Computed values

When AgNi<sub>2</sub>O<sub>4</sub> (#166) is calculated with r2SCAN+U, the magnetic moment at the Ag site is -0.32 μB.